Crystal	System	Theory	Remark	Result
underdense amorphous InGaZnO₄ of density 5.24 g/cm³	Ga atom (neighbours O at 1.80, 1.81, 1.87 and 1.94 Å; nearest metal Zn at 2.84 Å), defect-free, quenched sample 1	LAK ΔSCF on r2SCAN geometries	not checked against measurements; a learned potential made the glass	Ga 2p chemical shift in binding energy, referenced to the average of all Ga sites in the defect-free film 0.22 eV
dried amorphous SiO₂ substrate with exposed, strained silicon sites and 1.4 × 10¹⁴ free OH groups per cm²	surface Si atom (bonded to 4 O, and to O of the adsorbate; 1.5 Å below the adsorbate-free surface's top heavy atom) beside intact adsorbed SiMe3(OEt), coverage 0.69 per nm²	r2SCAN ΔSCF on r2SCAN+rVV10 geometries	its lab check passed, but had no case like this; one small patch, and a learned potential made the glass; the surface is metastable, as it has a lower form	Si 2p3/2 core ionization energy (relative to the vacuum level of the surface with no adsorbate, calibrated using one experimental peak) 109.33 eV; EB(Si 2p3/2) − EB(substrate Si 2p3/2) 0.52 eV; initial-state contribution to the Si 2p3/2 core-level shift relative to the substrate peak 0.81 eV; Si 2p3/2 final-state shift vs. the substrate line -0.29 eV